{"formula": "the gas-phase ligand exchange MoOCl4 + Si2H6 → MoH(O)Cl3 + SiH3SiH2Cl", "xc": "PBE0-D3(BJ)//ωB97X-D3(BJ)", "remark": "not checked against measurements; part of the path wasn't followed, so the barrier may be higher", "activation enthalpy ΔH‡ at 298 K for the singlet pathway from isolated reactants [kJ/mol]": 64.6}
{"formula": "gas-phase reaction MoOF4 + Si(OCH3)(OSiH3)3 → MoO(OSi(OSiH3)3)F3 + CH3F", "case": "second reactant: a molecular model of a methoxy group; surface modeled: silica", "xc": "ωB97M-V//ωB97X-D3(BJ)", "remark": "not checked against measurements", "activation enthalpy ΔH‡ at 298 K for the singlet pathway from isolated reactants [kJ/mol]": 184.1}
{"formula": "homogeneous gas-phase silylation step SiF4 + SiH4 → SiH3SiF3 + HF", "xc": "ωB97M-V//ωB97X-D3(BJ)", "remark": "not checked against measurements", "activation enthalpy ΔH‡ at 298 K for the singlet pathway from isolated reactants [kJ/mol]": 289.7}
{"formula": "gas-phase reaction GaH2(SiH3) → GaH + SiH4", "xc": "r2SCAN-D4//PBE0-D3(BJ)", "remark": "not checked against measurements", "enthalpy of activation at 298 K (one step) [kJ/mol]": 141.8}